## Li2GaAlTe4 (I-4), neutral Al-on-Ga antisite, 32-atom cell
GGA-PBE results
mean outward shift of the defect site's first shell of neighbours: -0.015 Å
largest shift of a host atom: 0.018 Å